Computed values

With r2SCAN+D3(BJ), we obtain for a free-standing 2D crystal of rhombohedral TeSe2 (R-3m) (3 layers) a computed direct gap Eg,dir of 0.663 eV.
With r2SCAN meta-GGA, we obtain for chalcopyrite silver indium selenide (I-42d) a computed direct gap Eg,dir of 0.373 eV. When it is measured, the band gap is 1.24 eV (chalcopyrite, direct).
With HISS, we obtain for tetragonal MgHfPt2Sb2 (1 1 0) (I-42d) (4.5 Å film) a computed direct gap Eg,dir of 0.566 eV.
With DFT (PBEsol), we obtain for orthorhombic Rb2CuVS4 (0 1 0) (Fddd) (9.9 Å film) a computed direct gap Eg,dir of 0.652 eV.
With r2SCAN meta-GGA, we obtain for monoclinic ordered Mg0.75Zn0.25O (0 1 0) (Cm) (8.2 Å film) a computed direct gap Eg,dir of 3.092 eV.
Calculations on monoclinic Mg2CdO3 (Cc) with DFT (PBEsol) yield a computed direct gap Eg,dir of 1.700 eV.
Calculations on tetragonal Zn2OS (I-42d) with r2SCAN meta-GGA yield a computed direct gap Eg,dir of 1.717 eV.
Calculations on the (0 1 0) surface of orthorhombic cesium selenide (Cs2Se) (Fdd2) (4.8 Å film) with r2SCAN meta-GGA yield a computed direct gap Eg,dir of 2.228 eV.
With HSE06 hybrid DFT, we obtain for the (001) surface of BiGaO3 (Pcca) (9.9 Å film) a computed direct gap Eg,dir of 2.893 eV.
With GW (G0W0 from HSE06), we obtain for hexagonal MoSeTe (P6_3mc) a computed direct gap Eg,dir of 1.706 eV.
With r2SCAN meta-GGA, we obtain for tetragonal InAl2P2Sb (1 0 0) (I-4m2) (8.2 Å film) a computed direct gap Eg,dir of 1.501 eV.
With HSE12, we obtain for the (1 1 0) surface of triclinic potassium tribromide (KBr3) (P-1) (10.9 Å film) a computed direct gap Eg,dir of 3.090 eV.
With HISS, we obtain for trigonal Ga2BP3 (P3m1) a computed direct gap Eg,dir of 2.057 eV.
With HSE12, we obtain for orthorhombic LiCaSb (0 0 1) (Pnma) (16.4 Å film) a computed direct gap Eg,dir of 1.354 eV.
With HSE06 hybrid DFT, we obtain for orthorhombic ordered PbS0.4Se0.6 (1 0 0) (Immm) (8.5 Å film) a computed direct gap Eg,dir of 1.756 eV.
Calculations on chalcopyrite-ordered GaAs0.5Sb0.5 with DFT (PBEsol) yield a computed direct gap Eg,dir of 0.165 eV. In the lab, GaAs0.5Sb0.5 (alloy, F-43m) shows a band gap of 0.81 eV.